DFT results

[DFT-PBE] GdScO3 (gadolinium scandium oxide) (Pnma), +1% biaxial strain parallel to (001): longest distance from Gd to its first shell of neighbours = 2.926 Å, strain normal to the (001) plane = -0.801 %